With r²SCAN, we obtain for a single Cl-for-O substitution in amorphous-phase InGaZnO4 (charge -1, as a chloride ion, with two electrons trapped near it, with Cl bonded to In at 2.50 Å, In at 2.74 Å) (remark: a learned potential made the glass) a harmonic frequency of the defect's highest localized mode with the host clamped of 257 cm⁻¹ and a Bader charge of that Cl of -0.65 e. With r²SCAN, we obtain for interstitial Cl in amorphous In-Ga oxide (In:Ga = 1:5) (charge -1, as a chloride ion, with Cl bonded to Ga at 2.27 Å, Ga at 2.60 Å) (remark: a learned potential made the glass) a harmonic frequency of the defect's highest localized mode with the host clamped of 321 cm⁻¹ and a Bader charge of that Cl of -0.67 e. With r²SCAN, we obtain for nitrogen incorporated in place of oxygen in an amorphous oxide of In, Ga and Zn in the atomic ratio 3:2:1 (charge -1, as a nitride ion, with N bonded to Ga at 1.89 Å, In at 2.08 Å, In at 2.13 Å, In at 2.13 Å) (remark: a learned potential made the glass) a harmonic frequency of the defect's highest localized mode with the host clamped of 735 cm⁻¹ and a Bader charge of that N of -1.55 e. Calculations on the F_O defect in a-In-Zn-O (In/Zn = 5/1) (charge -1, as a fluoride ion, with two electrons trapped near it, with F bonded to In at 2.12 Å, In at 2.30 Å, In at 2.65 Å) with r²SCAN (remark: a learned potential made the glass; in a larger cell the conduction band may take its electrons) yield a harmonic frequency of the defect's highest localized mode with the host clamped of 407 cm⁻¹ and a Bader charge of that F of -0.82 e.